r2SCAN+rVV10 run on amorphous SiO2 with 4.1 Si-CH3 per nm², C atom (in a molecule with no bond to the surface; bonded to 2 H, C and Ga; one of 3 alike) of intact adsorbed GaEt3, coverage 0.69 per nm² (remark: one small patch, and a learned potential made the glass) finished: length of the C–H bond = 1.10 Å, bond distance R(C–C) = 1.53 Å, length of the C–Ga bond = 1.98 Å, height h above the top non-H atom of the adsorbate-free slab = 0.8 Å